We ran r²SCAN on NaPdAs (Cmcm) and found that its volume is 19 Å³ per atom. We ran r²SCAN on HfNiIr2 (Cmcm, no. 63) and found that its volume is 15 Å³ per atom.